Sc-adjacent fourfold vacancy in the HfO2 lattice at a Δμ(O) of −1 eV
functional: HSE
remark: Fermi level 2 eV below the conduction edge
formation energy: 4.12 eV